First-principles data

| compound | space group | case | theory | remark | result |
|---|---|---|---|---|---|
| ordered In0.5Ga0.5Se0.5Te0.5 | - | 2D form, under an in-plane biaxial strain of +2.4% | PBEsol | doubtful | CBM depth below vacuum 4.6 eV |
| cubic F3MgNa | - | - | PBEsol+D3 | - | computed VBM–CBM gap 5.9 eV |
| ordered Cd0.5Zn0.5O | Cm | (001)-plane biaxial strain: -3% | PBE | - | largest Cd–ligand distance in the first coordination shell 2.244 Å; ε⊥ (normal to the (001) plane) 3.424 % |
| ordered Sc0.75In0.25N | R-3m | (0001)-plane biaxial strain: +0.8% | PET-MAD-S 1.6 (machine-learned potential) | - | V/N 12 Å³/atom |